Calculated properties

With HSE06, we obtain for rhombohedral Li3V5O8 [R-3m] a volume of 9 Å³/atom. With r²SCAN, we obtain for Sr2AuBi [Fm-3m] a volume of 32 Å³/atom.